Simulation summary

r2SCAN-D4//ωB97X-D3(BJ) predicts that the dissociative attachment process e + SiHFBrI → F + SiHBrI⁻ in the gas phase (remark: not checked against measurements) has a thermochemical threshold energy at 0 K of 3.76 eV.
ωB97M-V//ωB97X-D3(BJ) gives the polar dissociation of an isolated CCl2Br molecule to CClBr⁺ and Cl⁻ by electron impact (remark: not checked against measurements) a thermochemical threshold energy at 0 K of 8.30 eV.